First-principles data

Crystal & Space group & Theory & Bulk modulus [GPa] \\
\hline
YFe2Si2 & I4/mmm & DFT (PBEsol) & 154 \\
Cu4Cd2S3Se3 & P3m1, No. 156 & DFT (PBEsol) & 73 \\
Zr2Ti2BiSb & I4mm & hybrid DFT (HSE06) & 121 \\
IrKTe2 & P-3m1, No. 164 & DFT (PBEsol) & 50 \\